Simulation summary

[r2SCAN] rhombohedral MgZr2N (11-20) surface (space group R3m), 6.5-Å-thick slab: mean density of states in a window of roughly ±0.2 eV centred on E_F = 0.807 states/eV per atom
[PBEsol] rhombohedral Au2AgCuIn (space group R3m): mean density of states in a window of roughly ±0.2 eV centred on E_F = 0.296 states/eV per atom
[HSE06] La2Pt8P (space group Cm), neutral La vacancy, 33-atom cell: mean density of states in a window of roughly ±0.4 eV centred on E_F = 0.357 states/eV per atom
[PBEsol+D3(BJ)] orthorhombic Mg2InCuAl3Ge2 (space group Amm2): atomic volume = 17.1 Å³/atom
[r2SCAN] cubic TiV2Ir (space group F-43m), Ti_V (q = 0) (next to 4 Ir and 4 V), simulation box of 32 atoms: average outward displacement of the defect's nearest neighbors = 0.027 angstrom, maximum host-atom displacement = 0.043 angstrom
[rev-vdW-DF2] monoclinic WSnS4 (space group C2/m), nanosheet, 2-layer-thick film: mean density of states in a window of roughly ±0.2 eV centred on E_F = 0.345 states/eV per atom
[PBEsol+DMFT] WMoCr, slab model of the (100) surface, about 9 Å thick, orientation given in the ordered crystal's axes, with vanadium in place of the outermost chromium: calculated bandgap = 0.00 eV
[PBEsol] rhombohedral GeSi8C (11-20) surface (space group R3m), 7.4-Å-thick slab: workfunction = 4.99 eV
[r²SCAN+D3(BJ)] RbLiBr2 (space group Immm): formation enthalpy = -2.02 eV atom⁻¹
[PBEsol] GaAlGe, slab model of the (110) surface, roughly 11 angstroms thick, using the ordered phase's crystallographic axes: a = 4.385 angstrom, cell length b = 6.201 angstrom, mean NN distance = 2.670 angstrom, z_max − z_min of the atomic positions = 9.130 angstrom
[r2SCAN] orthorhombic Mn2Ni5Si (space group Pbam), V_Mn (q = 0), simulation box of 32 atoms: mean density of states in a window of roughly ±0.4 eV centred on E_F = 0.474 states/eV per atom, spin polarization P close to the Fermi level = -4.79 %, net μ_spin per cell = 34.98 Bohr magnetons, maximum local spin moment = 3.703 Bohr magnetons
[r2SCAN] orthorhombic MnRh6Pt (space group Pmmm), H_i (q = 0), simulation box of 32 atoms: maximum host-atom displacement = 0.035 angstrom